MgAg2GeO4 [No. 82], (100)-oriented surface, thickness t = 10.0 Å by DFT-r2SCAN -> surface energy σ 1.0 J/m²